orthorhombic tridymite (SiO2) (C2221), +1% uniaxial strain along [100] by PBE0@PBE -> calculated band gap Eg 8.07 eV; vs measured: unstrained SiO2 (phase not stated): band gap 9.0 eV (indirect)
Hg2STe (P3m1), using the Cd2STe cell parameters by DFT-HSE06 -> calculated band gap Eg 0.00 eV